With RPBE//rev-vdW-DF2, we obtain for Si-terminated hexagonal MoSi₂(101̄1) with adsorbed SiF₂ (remark: the same calculation in rev-vdW-DF2 missed its lab check on binding energies) a ΔG of adsorption at 200 °C and a pressure of 10 Pa, harmonic adsorbate model of -0.35 eV, a ΔG of adsorption at 300 °C and a pressure of 10 Pa, harmonic adsorbate model of -0.10 eV and a ΔG of adsorption at 400 °C and a pressure of 10 Pa, harmonic adsorbate model of 0.15 eV.

With optB88-vdW//rev-vdW-DF2, we obtain for BH2Br adsorbed on W(110) (remark: the same calculation in rev-vdW-DF2 missed its lab check on binding energies) a ΔG of adsorption at 200 °C and a pressure of 10 Pa, harmonic adsorbate model of -1.62 eV, a ΔG of adsorption at 300 °C and a pressure of 10 Pa, harmonic adsorbate model of -1.35 eV and a ΔG of adsorption at 400 °C and a pressure of 10 Pa, harmonic adsorbate model of -1.09 eV.

Calculations on WF5 adsorbed on Si-terminated tetragonal WSi2(112) with r2SCAN+rVV10//rev-vdW-DF2 (remark: the same calculation in rev-vdW-DF2 missed its lab check on binding energies; some starts fell apart, so it may be short-lived) yield a ΔG of adsorption at 200 °C and a pressure of 10 Pa, harmonic adsorbate model of -1.21 eV, a ΔG of adsorption at 300 °C and a pressure of 10 Pa, harmonic adsorbate model of -0.91 eV and a ΔG of adsorption at 400 °C and a pressure of 10 Pa, harmonic adsorbate model of -0.62 eV.

Calculations on CH₄ adsorbed on Si-terminated TiSi₂(111) (Strukturbericht C54) with r2SCAN+rVV10//rev-vdW-DF2 (remark: the same calculation in rev-vdW-DF2 missed its lab check on binding energies) yield a ΔG of adsorption at 200 °C and a pressure of 10 Pa, harmonic adsorbate model of 0.66 eV, a ΔG of adsorption at 300 °C and a pressure of 10 Pa, harmonic adsorbate model of 0.81 eV and a ΔG of adsorption at 400 °C and a pressure of 10 Pa, harmonic adsorbate model of 0.96 eV.

Calculations on CH₃OH adsorbed on the (010) surface of NiSi with mixed Ni/Si termination (lattice parameters b < a < c) with r2SCAN+rVV10//rev-vdW-DF2 (remark: the same calculation in rev-vdW-DF2 missed its lab check on binding energies) yield a ΔG of adsorption at 200 °C and a pressure of 10 Pa, harmonic adsorbate model of 0.13 eV, a ΔG of adsorption at 300 °C and a pressure of 10 Pa, harmonic adsorbate model of 0.37 eV and a ΔG of adsorption at 400 °C and a pressure of 10 Pa, harmonic adsorbate model of 0.60 eV.

Calculations on Al(CH₃CH(CH₂)CH₃)3 adsorbed on Al/Co-terminated CoAl(110) with optB88-vdW//rev-vdW-DF2 (remark: the same calculation in rev-vdW-DF2 missed its lab check on binding energies; some starts fell apart, so it may be short-lived) yield a ΔG of adsorption at 200 °C and a pressure of 10 Pa, harmonic adsorbate model of -0.45 eV, a ΔG of adsorption at 300 °C and a pressure of 10 Pa, harmonic adsorbate model of -0.13 eV and a ΔG of adsorption at 400 °C and a pressure of 10 Pa, harmonic adsorbate model of 0.18 eV.

Calculations on CF₃CHO on Rh(111) with rev-vdW-DF2 (remark: this method missed its lab check on binding energies) yield a ΔG of adsorption at 200 °C and a pressure of 10 Pa, harmonic adsorbate model of 0.16 eV, a ΔG of adsorption at 300 °C and a pressure of 10 Pa, harmonic adsorbate model of 0.44 eV and a ΔG of adsorption at 400 °C and a pressure of 10 Pa, harmonic adsorbate model of 0.72 eV.

With RPBE//rev-vdW-DF2, we obtain for CH₃C(O)CHCCH₂ on Mo(321) (remark: the same calculation in rev-vdW-DF2 missed its lab check on binding energies) a ΔG of adsorption at 200 °C and a pressure of 10 Pa, harmonic adsorbate model of -1.38 eV, a ΔG of adsorption at 300 °C and a pressure of 10 Pa, harmonic adsorbate model of -1.05 eV and a ΔG of adsorption at 400 °C and a pressure of 10 Pa, harmonic adsorbate model of -0.73 eV.

Calculations on adsorbed Al(CH₃CH(CH₂)CH₃)2Cl on the Al-terminated (110) surface of γ-TiAl with optB88-vdW//rev-vdW-DF2 (remark: the same calculation in rev-vdW-DF2 missed its lab check on binding energies; some starts fell apart, so it may be short-lived) yield a ΔG of adsorption at 200 °C and a pressure of 10 Pa, harmonic adsorbate model of -0.10 eV, a ΔG of adsorption at 300 °C and a pressure of 10 Pa, harmonic adsorbate model of 0.20 eV and a ΔG of adsorption at 400 °C and a pressure of 10 Pa, harmonic adsorbate model of 0.50 eV.

With optB88-vdW//rev-vdW-DF2, we obtain for SiCl₃N(CH₃)₂(ads) on PtSi(011) (b < a < c setting) with outermost Si layer (remark: the same calculation in rev-vdW-DF2 missed its lab check on binding energies) a ΔG of adsorption at 200 °C and a pressure of 10 Pa, harmonic adsorbate model of 0.49 eV, a ΔG of adsorption at 300 °C and a pressure of 10 Pa, harmonic adsorbate model of 0.79 eV and a ΔG of adsorption at 400 °C and a pressure of 10 Pa, harmonic adsorbate model of 1.08 eV.

Calculations on SiF3I adsorbed on Si-terminated TaSi2(10-12) with rev-vdW-DF2 (remark: this method missed its lab check on binding energies) yield a ΔG of adsorption at 200 °C and a pressure of 10 Pa, harmonic adsorbate model of 0.88 eV, a ΔG of adsorption at 300 °C and a pressure of 10 Pa, harmonic adsorbate model of 1.12 eV and a ΔG of adsorption at 400 °C and a pressure of 10 Pa, harmonic adsorbate model of 1.36 eV.

Calculations on cyclic C(CH₂CH₃)CH₂CH₂CH₂CH adsorbed on the Ni(111) surface with r2SCAN+rVV10//rev-vdW-DF2 (remark: the same calculation in rev-vdW-DF2 missed its lab check on binding energies) yield a ΔG of adsorption at 200 °C and a pressure of 10 Pa, harmonic adsorbate model of -0.02 eV, a ΔG of adsorption at 300 °C and a pressure of 10 Pa, harmonic adsorbate model of 0.27 eV and a ΔG of adsorption at 400 °C and a pressure of 10 Pa, harmonic adsorbate model of 0.55 eV.

With rev-vdW-DF2, we obtain for adsorbed Al(C₂H₅)₂(CH₃O) on Al-terminated Al₃Ta(110) (remark: this method missed its lab check on binding energies; some starts fell apart, so it may be short-lived) a ΔG of adsorption at 200 °C and a pressure of 10 Pa, harmonic adsorbate model of -0.65 eV, a ΔG of adsorption at 300 °C and a pressure of 10 Pa, harmonic adsorbate model of -0.35 eV and a ΔG of adsorption at 400 °C and a pressure of 10 Pa, harmonic adsorbate model of -0.05 eV.

With r2SCAN+rVV10//rev-vdW-DF2, we obtain for cyclic CH₂CH₂CH₂CH₂CH₂ adsorbed on the Cu(111) surface (remark: the same calculation in rev-vdW-DF2 missed its lab check on binding energies) a ΔG of adsorption at 200 °C and a pressure of 10 Pa, harmonic adsorbate model of 0.54 eV, a ΔG of adsorption at 300 °C and a pressure of 10 Pa, harmonic adsorbate model of 0.76 eV and a ΔG of adsorption at 400 °C and a pressure of 10 Pa, harmonic adsorbate model of 0.99 eV.

With r2SCAN+rVV10//rev-vdW-DF2, we obtain for cyclo[CH2CH2CH2CH2CHCH] adsorbed on Pt(111) (remark: the same calculation in rev-vdW-DF2 missed its lab check on binding energies) a ΔG of adsorption at 200 °C and a pressure of 10 Pa, harmonic adsorbate model of -0.52 eV, a ΔG of adsorption at 300 °C and a pressure of 10 Pa, harmonic adsorbate model of -0.25 eV and a ΔG of adsorption at 400 °C and a pressure of 10 Pa, harmonic adsorbate model of 0.01 eV.

Calculations on adsorbed HBr on Si-terminated Mo₃Si(110) with optB88-vdW//rev-vdW-DF2 (remark: the same calculation in rev-vdW-DF2 missed its lab check on binding energies; some starts fell apart, so it may be short-lived) yield a ΔG of adsorption at 200 °C and a pressure of 10 Pa, harmonic adsorbate model of 0.67 eV, a ΔG of adsorption at 300 °C and a pressure of 10 Pa, harmonic adsorbate model of 0.88 eV and a ΔG of adsorption at 400 °C and a pressure of 10 Pa, harmonic adsorbate model of 1.08 eV.

With optB88-vdW//rev-vdW-DF2, we obtain for AlH₂F on the Al/Rh-terminated (110) surface of RhAl (remark: the same calculation in rev-vdW-DF2 missed its lab check on binding energies) a ΔG of adsorption at 200 °C and a pressure of 10 Pa, harmonic adsorbate model of -1.71 eV, a ΔG of adsorption at 300 °C and a pressure of 10 Pa, harmonic adsorbate model of -1.47 eV and a ΔG of adsorption at 400 °C and a pressure of 10 Pa, harmonic adsorbate model of -1.24 eV.

Calculations on CH₃N(CH₃)CHCH₂ on the Al/Ni-terminated (110) surface of NiAl with optB88-vdW//rev-vdW-DF2 (remark: the same calculation in rev-vdW-DF2 missed its lab check on binding energies) yield a ΔG of adsorption at 200 °C and a pressure of 10 Pa, harmonic adsorbate model of 0.52 eV, a ΔG of adsorption at 300 °C and a pressure of 10 Pa, harmonic adsorbate model of 0.82 eV and a ΔG of adsorption at 400 °C and a pressure of 10 Pa, harmonic adsorbate model of 1.10 eV.

With r2SCAN+rVV10//rev-vdW-DF2, we obtain for AlH2(CH3) adsorbed on Al/Sc-terminated Al3Sc(111) (remark: the same calculation in rev-vdW-DF2 missed its lab check on binding energies; some starts fell apart, so it may be short-lived) a ΔG of adsorption at 200 °C and a pressure of 10 Pa, harmonic adsorbate model of -0.92 eV, a ΔG of adsorption at 300 °C and a pressure of 10 Pa, harmonic adsorbate model of -0.66 eV and a ΔG of adsorption at 400 °C and a pressure of 10 Pa, harmonic adsorbate model of -0.41 eV.

Calculations on SiCl₂ adsorbed on δ-Ni₂Si(100) (b < a < c setting) with Ni termination with optB88-vdW//rev-vdW-DF2 (remark: the same calculation in rev-vdW-DF2 missed its lab check on binding energies) yield a ΔG of adsorption at 200 °C and a pressure of 10 Pa, harmonic adsorbate model of -1.24 eV, a ΔG of adsorption at 300 °C and a pressure of 10 Pa, harmonic adsorbate model of -0.98 eV and a ΔG of adsorption at 400 °C and a pressure of 10 Pa, harmonic adsorbate model of -0.72 eV.

Calculations on H₂O on Ir(211) with r2SCAN+rVV10//rev-vdW-DF2 (remark: the same calculation in rev-vdW-DF2 missed its lab check on binding energies) yield a ΔG of adsorption at 200 °C and a pressure of 10 Pa, harmonic adsorbate model of 0.16 eV, a ΔG of adsorption at 300 °C and a pressure of 10 Pa, harmonic adsorbate model of 0.36 eV and a ΔG of adsorption at 400 °C and a pressure of 10 Pa, harmonic adsorbate model of 0.56 eV.

With optB88-vdW//rev-vdW-DF2, we obtain for adsorbed MoOCl₄ on Si-terminated Mo₅Si₃(110) (remark: the same calculation in rev-vdW-DF2 missed its lab check on binding energies) a ΔG of adsorption at 200 °C and a pressure of 10 Pa, harmonic adsorbate model of -1.91 eV, a ΔG of adsorption at 300 °C and a pressure of 10 Pa, harmonic adsorbate model of -1.62 eV and a ΔG of adsorption at 400 °C and a pressure of 10 Pa, harmonic adsorbate model of -1.33 eV.

With r2SCAN+rVV10//rev-vdW-DF2, we obtain for cod adsorbed on Al-terminated θ-CuAl2(001) (cod: 1,5-cyclooctadiene) (remark: the same calculation in rev-vdW-DF2 missed its lab check on binding energies) a ΔG of adsorption at 200 °C and a pressure of 10 Pa, harmonic adsorbate model of -0.14 eV, a ΔG of adsorption at 300 °C and a pressure of 10 Pa, harmonic adsorbate model of 0.14 eV and a ΔG of adsorption at 400 °C and a pressure of 10 Pa, harmonic adsorbate model of 0.41 eV.

Calculations on H₂O on the Co/Si-terminated (100) surface of CoSi with RPBE//rev-vdW-DF2 (remark: the same calculation in rev-vdW-DF2 missed its lab check on binding energies) yield a ΔG of adsorption at 200 °C and a pressure of 10 Pa, harmonic adsorbate model of 0.82 eV, a ΔG of adsorption at 300 °C and a pressure of 10 Pa, harmonic adsorbate model of 1.04 eV and a ΔG of adsorption at 400 °C and a pressure of 10 Pa, harmonic adsorbate model of 1.25 eV.

With rev-vdW-DF2, we obtain for AlH2Cp adsorbed on Al-terminated RuAl(100) (remark: this method missed its lab check on binding energies) a ΔG of adsorption at 200 °C and a pressure of 10 Pa, harmonic adsorbate model of -1.07 eV, a ΔG of adsorption at 300 °C and a pressure of 10 Pa, harmonic adsorbate model of -0.78 eV and a ΔG of adsorption at 400 °C and a pressure of 10 Pa, harmonic adsorbate model of -0.50 eV.

With r2SCAN+rVV10//rev-vdW-DF2, we obtain for adsorbed CH₃CCH on Si-terminated NbSi₂(101̄2) (remark: the same calculation in rev-vdW-DF2 missed its lab check on binding energies) a ΔG of adsorption at 200 °C and a pressure of 10 Pa, harmonic adsorbate model of -1.47 eV, a ΔG of adsorption at 300 °C and a pressure of 10 Pa, harmonic adsorbate model of -1.20 eV and a ΔG of adsorption at 400 °C and a pressure of 10 Pa, harmonic adsorbate model of -0.93 eV.

With r2SCAN+rVV10//rev-vdW-DF2, we obtain for TiF3 adsorbed on N/Ti-terminated TiN(100) (remark: the same calculation in rev-vdW-DF2 missed its lab check on binding energies) a ΔG of adsorption at 200 °C and a pressure of 10 Pa, harmonic adsorbate model of -1.53 eV, a ΔG of adsorption at 300 °C and a pressure of 10 Pa, harmonic adsorbate model of -1.25 eV and a ΔG of adsorption at 400 °C and a pressure of 10 Pa, harmonic adsorbate model of -0.97 eV.

Calculations on AlCl adsorbed on Ru(0001) with rev-vdW-DF2 (remark: this method missed its lab check on binding energies) yield a ΔG of adsorption at 200 °C and a pressure of 10 Pa, harmonic adsorbate model of -1.91 eV, a ΔG of adsorption at 300 °C and a pressure of 10 Pa, harmonic adsorbate model of -1.68 eV and a ΔG of adsorption at 400 °C and a pressure of 10 Pa, harmonic adsorbate model of -1.45 eV.

With r2SCAN+rVV10//rev-vdW-DF2, we obtain for Hdmap adsorbed on Si-terminated NiSi2(111) (Hdmap: 1-dimethylamino-2-propanol) (remark: the same calculation in rev-vdW-DF2 missed its lab check on binding energies) a ΔG of adsorption at 200 °C and a pressure of 10 Pa, harmonic adsorbate model of 0.17 eV, a ΔG of adsorption at 300 °C and a pressure of 10 Pa, harmonic adsorbate model of 0.45 eV and a ΔG of adsorption at 400 °C and a pressure of 10 Pa, harmonic adsorbate model of 0.72 eV.

Calculations on AlH3 adsorbed on Co(0001) with r2SCAN+rVV10//rev-vdW-DF2 (remark: the same calculation in rev-vdW-DF2 missed its lab check on binding energies; some starts fell apart, so it may be short-lived) yield a ΔG of adsorption at 200 °C and a pressure of 10 Pa, harmonic adsorbate model of -1.38 eV, a ΔG of adsorption at 300 °C and a pressure of 10 Pa, harmonic adsorbate model of -1.13 eV and a ΔG of adsorption at 400 °C and a pressure of 10 Pa, harmonic adsorbate model of -0.89 eV.

With optB88-vdW//rev-vdW-DF2, we obtain for CH3I adsorbed on Ru/Si-terminated CsCl-type RuSi(110) (remark: the same calculation in rev-vdW-DF2 missed its lab check on binding energies) a ΔG of adsorption at 200 °C and a pressure of 10 Pa, harmonic adsorbate model of 0.31 eV, a ΔG of adsorption at 300 °C and a pressure of 10 Pa, harmonic adsorbate model of 0.53 eV and a ΔG of adsorption at 400 °C and a pressure of 10 Pa, harmonic adsorbate model of 0.75 eV.

Calculations on SiI2 adsorbed on Si-terminated TiSi(210) (axes b < c < a) with r2SCAN+rVV10//rev-vdW-DF2 (remark: the same calculation in rev-vdW-DF2 missed its lab check on binding energies; a bond is so stretched that an adsorbate may be little more than its pieces) yield a ΔG of adsorption at 200 °C and a pressure of 10 Pa, harmonic adsorbate model of -1.79 eV, a ΔG of adsorption at 300 °C and a pressure of 10 Pa, harmonic adsorbate model of -1.52 eV and a ΔG of adsorption at 400 °C and a pressure of 10 Pa, harmonic adsorbate model of -1.26 eV.